Simulation summary

| formula | system | theory | remark | ε∞,⊥ | high-frequency dielectric constant parallel to the c axis |
|---|---|---|---|---|---|
| wurtzite ZnO with Li on 8.33% of the cation sites and Ga on 8.33% of the cation sites | stress-free, one quasi-random Zn40Li4Ga4O48 cell | DFT (LDA) | the same calculation in r2SCAN+rVV10 missed its lab check | 4.81 | 4.85 |
| GaN (wurtzite), Nd content 25% of cation sites | stress-free, one quasi-random Ga36Nd12N48 cell | hybrid DFT (HSE06) | the same calculation in r2SCAN+rVV10 missed its lab check | 5.87 | 5.89 |
| wurtzite AlN co-doped with Mg (16.7% of cation sites) and Ge (16.7% of cation sites) | stress-free, one quasi-random Al32Mg8Ge8N48 cell | r2SCAN+rVV10 | this method missed its lab check | 4.44 | 4.62 |
| wurtzite AlN co-doped with Ga (4.17% of cation sites) and Y (4.17% of cation sites) | stress-free, one quasi-random Al44Ga2Y2N48 cell | DFT (LDA) | the same calculation in r2SCAN+rVV10 missed its lab check | 4.66 | 4.85 |
| GaN (wurtzite), Lu content 25% of cation sites | stress-free, one quasi-random Ga36Lu12N48 cell | DFT-PBEsol | the same calculation in r2SCAN+rVV10 missed its lab check | 6.24 | 6.41 |
| wurtzite Zn0.67Mg0.33O with Li on 8.33% of the cation sites and compensating vacancies on 4.17% of the O sites | stress-free, one quasi-random Zn28Mg16Li4O46 cell | hybrid DFT (HSE06) | the same calculation in r2SCAN+rVV10 missed its lab check | 3.19 | 3.25 |
| Al0.83Sc0.17N (wurtzite), Y content 8.33% of cation sites | stress-free, one quasi-random Al36Sc8Y4N48 cell | DFT (r2SCAN) | the same calculation in r2SCAN+rVV10 missed its lab check | 4.83 | 5.02 |
| Al0.75Sc0.25N (wurtzite), Ga content 16.7% of cation sites | (0001) film at -1% biaxial strain, one quasi-random Al28Sc12Ga8N48 cell | DFT-PBEsol | the same calculation in r2SCAN+rVV10 missed its lab check | 5.38 | 5.63 |
| wurtzite Al0.75Sc0.25N with Lu on 2.08% of the cation sites | stress-free, one quasi-random Al35Sc12LuN48 cell | r2SCAN+rVV10 | this method missed its lab check | 4.85 | 5.05 |
| wurtzite AlN co-doped with Ca (16.7% of cation sites) and Hf (16.7% of cation sites) | (0001) film at +2% biaxial strain, one quasi-random Al32Ca8Hf8N48 cell | DFT (LDA) | the same calculation in r2SCAN+rVV10 missed its lab check | 5.40 | 5.65 |
| wurtzite AlN alloyed with In at 8.33% of cation sites, where In-containing and In-free basal cation planes alternate | stress-free, Al44In4N48 cell | DFT (LDA) | the same calculation in r2SCAN+rVV10 missed its lab check | 4.66 | 4.88 |
| wurtzite AlN co-doped with Zn (12.5% of cation sites) and W (4.17% of cation sites) | stress-free, one quasi-random Al40Zn6W2N48 cell | DFT (r2SCAN) | the same calculation in r2SCAN+rVV10 missed its lab check | 4.72 | 5.10 |
| wurtzite AlN co-doped with Mg (16.7% of cation sites) and Hf (16.7% of cation sites) | stress-free, one quasi-random Al32Mg8Hf8N48 cell | DFT-PBEsol | the same calculation in r2SCAN+rVV10 missed its lab check | 5.20 | 5.51 |
| wurtzite AlN with Sr on 4.17% of the cation sites and Ti on 4.17% of the cation sites | stress-free, one quasi-random Al44Sr2Ti2N48 cell | hybrid DFT (HSE06) | the same calculation in r2SCAN+rVV10 missed its lab check | 4.37 | 4.56 |
| wurtzite ZnO with Mg on 66.7% of the cation sites | (0001) film at 0% biaxial strain, one quasi-random Mg32Zn16O48 cell | DFT (r2SCAN) | the same calculation in r2SCAN+rVV10 missed its lab check | 3.16 | 3.23 |
| wurtzite GaN with Zn on 16.7% of the cation sites and Si on 16.7% of the cation sites | (0001) film at 0% biaxial strain, one quasi-random Ga32Zn8Si8N48 cell | DFT-PBEsol | the same calculation in r2SCAN+rVV10 missed its lab check | 5.79 | 6.00 |
| Al0.83Sc0.17N (wurtzite), Gd content 8.33% of cation sites | stress-free, one quasi-random Al36Sc8Gd4N48 cell | hybrid DFT (HSE06) | the same calculation in r2SCAN+rVV10 missed its lab check | 4.71 | 4.89 |
| wurtzite GaN with Sr on 25% of the cation sites and Ge on 25% of the cation sites | stress-free, one quasi-random Ga24Sr12Ge12N48 cell | DFT (LDA) | the same calculation in r2SCAN+rVV10 missed its lab check; the gap is narrow, which makes responses unsure | 6.51 | 6.55 |
| wurtzite GaN with Sc on 33.3% of the cation sites | (0001) film at +3% biaxial strain, one quasi-random Ga32Sc16N48 cell | DFT-PBEsol | the same calculation in r2SCAN+rVV10 missed its lab check | 6.43 | 6.67 |
| wurtzite GaN co-doped with Mg (25% of cation sites) and Sn (25% of cation sites) | stress-free, one quasi-random Ga24Mg12Sn12N48 cell | DFT (LDA) | the same calculation in r2SCAN+rVV10 missed its lab check; the gap is narrow, which makes responses unsure | 6.41 | 6.73 |
| wurtzite AlN with Mg on 16.7% of the cation sites and Hf on 16.7% of the cation sites | (0001) film at -1% biaxial strain, one quasi-random Al32Mg8Hf8N48 cell | DFT-PBEsol | the same calculation in r2SCAN+rVV10 missed its lab check | 5.20 | 5.49 |
| wurtzite AlN with B on 16.7% of the cation sites and Gd on 16.7% of the cation sites | stress-free, one quasi-random Al32B8Gd8N48 cell | DFT-PBEsol | the same calculation in r2SCAN+rVV10 missed its lab check | 5.58 | 5.64 |
| w-Al0.75Sc0.25N with 6.25% Zr and 2.08% compensating vacancies on the cation sublattice | stress-free, one quasi-random Al32Sc12Zr3N48 cell | DFT (LDA) | the same calculation in r2SCAN+rVV10 missed its lab check | 5.44 | 5.81 |
| Al0.67Sc0.33N (wurtzite), B content 8.33% of cation sites | stress-free, one quasi-random Al28Sc16B4N48 cell | hybrid DFT (HSE06) | the same calculation in r2SCAN+rVV10 missed its lab check | 4.84 | 5.05 |
| wurtzite AlN co-doped with Mg (8.33% of cation sites) and Hf (8.33% of cation sites) | (0001) film at -1% biaxial strain, one quasi-random Al40Mg4Hf4N48 cell | DFT (r2SCAN) | the same calculation in r2SCAN+rVV10 missed its lab check | 4.46 | 4.71 |
| wurtzite AlN with Mg on 16.7% of the cation sites and Sn on 16.7% of the cation sites | stress-free, one quasi-random Al32Mg8Sn8N48 cell | hybrid DFT (HSE06) | the same calculation in r2SCAN+rVV10 missed its lab check | 4.54 | 4.73 |
| wurtzite AlN co-doped with Zn (8.33% of cation sites) and Hf (8.33% of cation sites) | (0001) film at +2% biaxial strain, one quasi-random Al40Zn4Hf4N48 cell | r2SCAN+rVV10 | this method missed its lab check | 4.65 | 4.91 |
| wurtzite GaN with Mg on 8.33% of the cation sites and Hf on 8.33% of the cation sites | (0001) film at +2% biaxial strain, one quasi-random Ga40Mg4Hf4N48 cell | DFT (LDA) | the same calculation in r2SCAN+rVV10 missed its lab check | 5.98 | 6.10 |
| wurtzite AlN co-doped with Zn (16.7% of cation sites) and Si (16.7% of cation sites) | (0001) film at -1% biaxial strain, one quasi-random Al32Zn8Si8N48 cell | DFT (LDA) | the same calculation in r2SCAN+rVV10 missed its lab check | 4.74 | 4.99 |
| wurtzite GaN co-doped with Mg (25% of cation sites) and Ta (12.5% of cation sites) | stress-free, one quasi-random Ga30Mg12Ta6N48 cell | DFT (r2SCAN) | the same calculation in r2SCAN+rVV10 missed its lab check | 5.50 | 5.71 |
| wurtzite GaN with Mg on 6.25% of the cation sites and compensating vacancies on 2.08% of the N sites | stress-free, one quasi-random Ga45Mg3N47 cell | DFT-PBEsol | the same calculation in r2SCAN+rVV10 missed its lab check | 6.09 | 6.37 |
| AlN (wurtzite), La content 16.7% of cation sites | (0001) film at -2% biaxial strain, one quasi-random Al40La8N48 cell | DFT (r2SCAN) | the same calculation in r2SCAN+rVV10 missed its lab check | 5.10 | 5.27 |